Crystal & Case & Functional & Remark & Result \\
\hline
F on O's site in a stack of amorphous HfO2 and amorphous SiO2 between TiN(001) electrodes with 1.7 more O per nm² & site 2.1 Å from the electrode's outer plane (interface 2, amorphous SiO$_2$), 1 Si + 1 Ti neighbours, 8.6×10¹³ /cm² & LAK & one site in one model & Bader electrons gained by the electrode from the defect 0.47; Q$_{Bader}$(F) -0.90 e \\
polar orthorhombic (space group No. 29) Hf$_{0.5}$Zr$_{0.5}$O$_2$ with Al on 6.25% of cation sites, compensating V_O on 1.56% and uncompensated V_O on 1.56% of O sites & fully relaxed, one Hf$_{15}$Zr$_{15}$Al$_2$O$_{62}$ special quasirandom structure (SQS), single-domain, x_1 along the long axis and x_3 along P, with P referenced to fluorite & HSE & not checked against measurements & piezoelectric stress coefficient e$_{33}$ -1.22 C m⁻²; piezoelectric stress coefficient e$_{31}$ -1.83 C m⁻²; piezoelectric stress coefficient e$_{32}$ -1.35 C m⁻²; piezoelectric stress coefficient e$_{15}$ -0.39 C m⁻²; piezoelectric stress coefficient e$_{24}$ 0.78 C m⁻² \\
one H atom + pristine monolayer graphene (free-standing) & at the penetration transition state & r²SCAN+rVV10 & - & perpendicular distance to the sheet mid-plane 0.00 Å; H Bader charge 0.53 e; magnetic moment in the PAW sphere of H 0.00 μB; minimum interatomic distance d$_{min}$ between guest hydrogen and the sheet's carbon 1.21 Å; max. atomic displacement (sheet) 0.05 Å; energy penalty for distortion of the host sheet 0.30 eV \\
one W atom on free-standing monolayer 1H-WS2 with a vacancy of one W and three of its S neighbours (cut from the upper face) & - & RPBE on r²SCAN+rVV10 geometries & not checked against measurements; the top is a crossing of two electronic states; assumes that the spin changes freely; leaving the opening costs more; this method shows no barrier at that structure & top-to-bottom penetration barrier (E$_b$) from the as-landed adsorbed state -0.08 eV \\
CH$_2$CHCH/Rh(111) & - & optB88-vdW//rev-vdW-DF2 & the same calculation in rev-vdW-DF2 missed its lab check & formation energy w.r.t. CH$_4$(g) + H$_2$(g) 2.33 eV \\
polar orthorhombic HfO$_2$ (space group 29) with cation-site Al at 12.5% and compensating O vacancies on 3.12% of the O sublattice & stress-free, Hf$_{28}$Al$_4$O$_{62}$ SQS supercell, one configuration & r²SCAN+rVV10 & not checked against measurements; a more distorted form of the stress-free polar phase is lower & a lattice parameter 5.248 Å; lattice parameter b 4.973 Å; cell length c 5.027 Å \\
corundum (Al$_2$O$_3$) & N at an interstitial site (N$_\text{i}$), charge 0, spin 1/2, about C1 symmetry, nucleus: O with 4 Al at 1.86 to 1.99 Å, 2.52 Å from the atom with the most spin & r²SCAN on HSE06 geometries & - & quadrupolar coupling constant χ of oxygen-17 2.07 MHz; spin density integrated over the atom's Voronoi cell 0.011 electrons \\
bare W(110) substrate & ordered monolayer of the carboxylic acid C12H24O3 (R-COOH → RCOO* + ½ H2, R = 11-hydroxyundecyl), 3.54 × 10¹⁴ molecules/cm², 1 per cell & optB88-vdW on rev-vdW-DF2 geometries & not checked against measurements; noisy by about 0.05 eV & bare-substrate work function 5.06 eV \\